Calculated properties

crystal  system  method  remark  quadrupole coupling C_Q of ⁶⁷Zn [MHz]  field-gradient asymmetry η
amorphous InGaZnO4 (cooled at 270 K/ps)  Zn atom (bonded to 4 O; 2.84 Å from the defect) at interstitial H (charge +1; as a hydroxyl; nearest metals Zn at 2.6 Å, Ga at 2.7 Å, In at 2.7 Å, Zn at 2.7 Å and Zn at 2.8 Å)  r²SCAN  such values missed their lab check; a learned potential made the glass  21.5  0.56